Simulation summary

- a-InGaZnO4 (cooling rate 270 K/ps), H atom (neighbours Zn at 1.59 Å (which has 3 O), Zn at 1.68 Å (3 O); nearest O at 2.51 and 2.57 Å) at an O vacancy holding one H (charge 0; as H on metal; the missing O was bonded to 2 In and 2 Zn; nearest metals Zn at 1.7 Å, Zn at 1.7 Å, In at 2.7 Å, Ga at 3.0 Å and In at 3.2 Å): HSE06 on r2SCAN geometries (remark: a learned potential made the glass; the structure isn't a minimum in HSE06; it may ionize in a larger cell; this form is never the stable one in HSE06) s-projected atomic spin population (PAW sphere) 0.002 electrons